Within DFT-HSE06, C on Si's site next to Ti on Si's site in 4H-SiC (P63mc) (4H polytype, charge -1, spin 1/2, on the quasi-cubic site of Si and the quasi-cubic site of Si, about C1 symmetry, nucleus: Si with 4 C at 1.84 to 1.90 Å, 3.17 Å from the atom with the most spin) (remark: the isotropic part lacks core polarization) is found to have a weakest principal silicon-29 hyperfine coupling of -29.0 MHz, an intermediate-magnitude principal value of the ²⁹Si hyperfine tensor of -29.3 MHz and a largest-magnitude principal component of A(²⁹Si) of -33.2 MHz.
An O atom (bonded to 1 In, 1 Ga and 2 Zn at 1.83 to 2.16 Å) in amorphous In-Ga-Zn oxide (In:Ga:Zn = 1:3:2) (defect-free, quenched sample 6) was studied in r2SCAN with semicore states (remark: such values missed their lab check; a learned potential made the glass), where its C_Q(¹⁷O) equals -2.36 MHz.
Within RPBE on rescaled rev-vdW-DF2 geometries, Pd in place of one Ru atom 3.0 Å below the Ru(10-10) surface (remark: the same calculation in rev-vdW-DF2 missed its lab check on pure metals) is found to have a substitution energy of Pd for Ru relative to bulk Pd and bulk Ru of 0.63 eV and an impurity segregation energy, E(this site) − E(same site type 4.6 Å deep) of 0.15 eV.
CH3CH(CH3)NC(CH3)NC(CH3)CH3_ads → CH3CH(CH2)NC(CH3)NC(CH3)CH3_ads + H_ads on aluminum-terminated NiAl(100) was studied in harmonic transition-state theory on optB88-vdW//rev-vdW-DF2 (remark: the same calculation in rev-vdW-DF2 missed its lab check on barriers), where its log10 of the forward rate coefficient in s⁻¹ at 200 °C equals 0.9, its log10 of the forward rate coefficient in s⁻¹ at 300 °C equals 2.8, its log10 of the forward rate coefficient in s⁻¹ at 400 °C equals 4.1, its log10 of the site-normalized backward rate constant in s⁻¹ at unit coverages, 300 °C equals -2.9 and its log10 of the reactive uptake coefficient per gas-surface collision at T = 300 °C equals 0.0.
polar orthorhombic (Pca21) ZrO2 with Sn on 6.25% of the cation sites ((111) film at 0% biaxial strain, one quasi-random Zr30Sn2O64 cell, uniform polarization reversal with the polar and spacer layers swapping roles) was studied in r2SCAN+rVV10 (remark: not checked against measurements), where its energy barrier to polarisation reversal, ΔE_b equals 39.1 meV per formula unit, its total energy change on polarization reversal with the dopant configuration frozen equals 0.0 meV per formula unit, its P_sp (half the switching charge along c) equals 51.7 μC cm⁻² and its P_s along the film normal equals 30.2 μC cm⁻².
the intermediate in the aqueous oxidation of the Si-Si bond of SiF3-SiH2OH (a cluster model of silicon) by HO2⁻ (3 further explicit waters, etchant at 1 mol/L, multistep oxidation; at this point: adduct) was studied in B3LYP-D4/C-PCM, where its Si-Si bond distance (bond to the leaving group) equals 2.361 angstrom, its Si–O distance to the incoming group equals 1.761 angstrom and its angle of the new bond relative to the bond to the leaving group equals 88 degrees.
an α-In2Se3-type monolayer of Al2S2Se (S-Al-Se-Al-S from the bottom) (in a form that is polar, but stacked as AbBaC, on the polar form's lattice) was studied in DFT-PBEsol (remark: not checked against measurements), where its ΔE_tot w.r.t. the polar polymorph equals -9.17 meV per 5-atom cell.
the aqueous cleavage of the Si-Si bond of SiH2(SiH3)-SiH3 (a cluster model of silicon) by HF2⁻ (1 further explicit water, etchant at 1 mol/L, associative path) was studied in LC-ωPBE-D3(BJ)/SMD//B3LYP-D4 (remark: this method missed its lab check; the change with temperature is unreliable; with so few waters the barrier may be far off), where its log10 of the Eyring rate constant per bond (s⁻¹) at 80 °C and 1 M etchant equals -6.9.
Within PBE0-D3(BJ)/SMD//B3LYP-D4 with no outer waters and a literature proton hydration energy, the [TiCl(OH)4]⁻/[TiCl(OH)4]²⁻ redox couple in water (remark: the same calculation in ωB97M-V/SMD missed its lab check; the method's mean absolute error on like measurements is 0.38 V) is found to have a standard half-cell reduction potential versus SHE of -1.45 V.
A pair made of a Sn substitutional and an Au substitutional in silicon (charge 0, spin 1/2, about Cs symmetry, nucleus: Sn with 3 Si at 2.54 to 2.55 Å and 1 Au at 2.67 Å, part of the defect, 3.83 Å from the atom with the most spin) was studied in DD-PBE0 on HSE06 geometries, where its Voronoi spin population of the atom equals 0.007 electrons.
Ca on Al's site in Ni2Al3 (P-3m1) (the lowest of the inequivalent sites, rich limits set by the pure elements or spontaneous vacancies, ignoring other compounds) was studied in RPBE on r2SCAN geometries (remark: not checked against measurements), where its Ca impurity formation energy in the Ni-rich limit, referenced to bulk Ca equals 1.38 eV and its Ca impurity formation energy in the Al-rich limit, referenced to bulk Ca equals 2.37 eV.
The reaction O-GeH3* + H2O → O-GeH2(OH)* + H2 (co-reactant's ligand exchange; following O-H* + Ge2H6 → O-GeH3* + GeH4; the grafted Ge is bonded to one O of the surface; GeH3 = germyl) on (101) face of α-cristobalite (SiO2) bearing 4.9 single silanols (≡Si–OH) per square nanometre (lateral cell size 1.63 nm²) was studied in RPBE//r2SCAN+rVV10 (remark: r2SCAN+rVV10 missed its lab check on barriers), where its E_a (from the adsorbed state) equals 1.88 eV, its ΔE‡ relative to separated reactants equals 1.57 eV and its ΔE‡_rev (adsorbed products → TS) equals 1.88 eV.
Within HISS, a substitutional B impurity at the Si site in sinoite (disilicon dinitride oxide) (net magnetization 1 μB (q = 0), 0 μB (q = -1)) (remark: such barriers missed their lab check, and real ones can be far lower) is found to have a Marcus-theory energy barrier to hole capture, initial charge -1 of 0.03 eV.
Within rev-vdW-DF2, MoOCl4* dissociation to MoCl4* + O* on CO/Mo(110) with 5.3 CO species/nm² (lateral cell area: 1.12 nm²) (remark: the saddle has no imaginary mode on a rigid slab; the layer rearranges into a higher form than its reference, and a lower one may exist; further bonds break past the saddle) is found to have a TS Mo···O distance (bond cleavage) of 2.69 angstrom, a net adsorbate charge at the transition state from Bader analysis of -2.06 e and a ΔZPE‡ (forward) of 0.00 eV.
Within HISS, a substitutional Ir impurity at the Ge site in rutile germanium dioxide (#136) (net magnetization 1 μB (q = 0), 0 μB (q = -1)) (remark: such barriers missed their lab check, and real ones can be far lower) is found to have an electron capture barrier E_b (classical, CCD, initial charge state q = 0) of 0.26 eV, a Marcus electron-capture barrier, q = 0 of 0.26 eV, a classical hole trapping barrier from configuration-coordinate potential energy curves, defect charge -1 before capture of 1.98 eV and a Marcus-theory energy barrier to hole capture, initial charge -1 of 1.89 eV.
A pair made of an interstitial F atom and a substitutional Fe impurity at the Ga site in gallium nitride (net magnetization 4 μB (q = 0), 5 μB (q = -1)) was studied in DFT-HSE06 (remark: the same atoms are lower as another defect; from an extrapolated curve; such barriers missed their lab check, and real ones can be far lower), where its classical hole trapping barrier from configuration-coordinate potential energy curves, defect charge -1 before capture equals 0.06 eV.
Within HSE06 on r2SCAN+rVV10 geometries, Zn/Zr co-substituted GaN in the layered hexagonal phase, kept flat, with cation-site fractions of 8.33% and 8.33%, respectively (pinned to the wurtzite polymorph's (0001) surface mesh, biaxial in-plane strain of -2%, cation disorder from a single Ga40Zn4Zr4N48 SQS) (remark: not checked against measurements) is found to have a ΔE vs. wurtzite film of 545.7 meV per formula unit.
Within ωB97X-D3(BJ), the gas-phase addition reaction of RuOF4 with HF giving Ru(OH)F5 (remark: spin-contaminated) is found to have a partial charge on the product's ruthenium atom (Hirshfeld scheme) of 0.93 e.
Ag on Zn's site next to a vacancy of O in wurtzite ZnO (P63mc) (in its lowest form at each charge) was studied in HSEsol (remark: not checked against measurements), where its relaxation volume for q = +1, E_F at the VBM equals 11.7 Å^3, its relaxation volume (charge state +1, electron reservoir at the CBM) equals 14.1 Å^3, its rate of change of the formation energy with equibiaxial tensile strain in (001), charge +1, Fermi level at the top of the valence band equals -123 meV/%, its minimum ∂E_form/∂ε over orientations, uniaxial tension along [100] with lateral relaxation, charge state +1, Fermi level at E_v equals -47 meV/% and its max. dE_f/dε over orientations (uniaxial stress ∥ [100], tensile ε > 0, q = +1, E_F = E_VBM) equals -27 meV/%.
Within r2SCAN with semicore states, a Zn atom (bonded to 4 O at 1.95 to 2.19 Å) in amorphous Ga-Zn-O with Ga:Zn = 2:1 (no defects, quench #8) (remark: such values missed their lab check; a learned potential made the glass) is found to have a ⁶⁷Zn NQCC (C_Q) of 27.4 MHz.
An O atom (bonded to 3 Ga at 1.85 to 1.91 Å) (the higher in coupling of 2 such) in amorphous In-Ga-O with In:Ga = 1:5 (no defects, quench #5) was studied in r2SCAN with semicore states (remark: such values missed their lab check; a learned potential made the glass), where its C_Q(¹⁷O) equals 6.26 MHz.
Within HSE06 on r2SCAN geometries, an In atom (with a share of the trapped electrons; neighbours O at 2.17, 2.28, 2.36, 2.36 and 2.37 Å; nearest metal In at 2.85 Å; 2.47 Å from the defect) at interstitial H (charge -1; as a hydroxyl; nearest metals Zn at 2.3 Å, In at 2.5 Å, Zn at 2.5 Å, In at 2.7 Å and In at 3.0 Å) in amorphous oxide with a metal composition of In:Ga:Zn = 3:1:1 (remark: such values missed their lab check, which had only other elements; a learned potential made the glass; metals trap two of the electrons, and in HSE06 such forms are almost never as stable as charge +1) is found to have a ¹¹⁵In NQCC (C_Q) of -202 MHz and an EFG asymmetry parameter η of 0.61.
A substitutional H impurity at the Sb site in GaAlSb2 (#115) (ordered alloy, under the most favorable growth conditions for the defect, Δμ_H = -0.71 eV and Δμ_Sb = -0.41 eV relative to the elemental phases) was studied in r2SCAN+rVV10 with HSE06 band edges (remark: not checked against measurements), where its formation energy in the +2 charge state with the Fermi level at the valence band maximum equals 2.72 eV, its formation energy in the +1 charge state with the Fermi level at the valence band maximum equals 3.10 eV, its formation energy in the 0 charge state with the Fermi level at the valence band maximum equals 3.24 eV, its formation energy in the -1 charge state with the Fermi level at the valence band maximum equals 4.07 eV, its formation energy in the -2 charge state with the Fermi level at the valence band maximum equals 4.60 eV and its E_form (E_F at midgap) equals 3.24 eV.
Within r2SCAN+rVV10, the reaction PH2* → PH* + H* (decomposition of an adsorbed fragment; the group's H moves to a surface Ge atom that is two bonds from its site, and its P atom bonds to a surface Ge atom that is two bonds from its site) at the two atoms of one dimer (Ge-PH2 and Ge-H) on otherwise clean Ge(001)-2×1, strained by +1.5% in its plane (2.64 nm² cell) (remark: this method missed its lab check on barriers; a state with two lone dangling bonds may have a lower, spin-polarized form; a structure isn't fully relaxed; its electronic state is in doubt; the path was followed in a higher electronic state) is found to have a forward reaction barrier, E_a,fwd of 1.43 eV and an E_a,rev of 1.04 eV.